Crystal  System  Theory  Remark  Result
bare Ni(111) substrate  ordered monolayer of the amine C8H19N (R-NH2 → RNH2*, R = octyl), 1-molecule cell, 3.85 molecules/nm²  rev-vdW-DF2  not checked against measurements  average reaction energy per adsorbate (uncoated surface and gas as reference, negative = favourable) -1.46 eV; SAM formation energy per area vs the unfunctionalized surface and gas-phase precursor (favorable when negative) -5.6 eV/nm²; work function of the unfunctionalized surface 5.37 eV
bare Al(111)  ordered monolayer of the carboxylic acid C8H8O2 (R-COOH → RCOO* + ½ H2, R = benzyl), 3.63 molecules per nm², 1 per cell  rev-vdW-DF2  not checked against measurements; a thicker slab binds a little more weakly  average reaction energy per adsorbate (uncoated surface and gas as reference, negative = favourable) -2.31 eV; SAM formation energy per area vs the unfunctionalized surface and gas-phase precursor (favorable when negative) -8.4 eV/nm²
clean rutile SnO2 (110) surface  ordered monolayer of the carboxylic acid C3H6O2 (R-COOH → RCOO* + H*, R = ethyl, H* on a surface anion), 1-molecule cell, 2.33 molecules/nm²  optB88-vdW on rev-vdW-DF2 geometries  not checked against measurements; sensitive to the slab's thickness  average reaction energy per adsorbate (uncoated surface and gas as reference, negative = favourable) -2.76 eV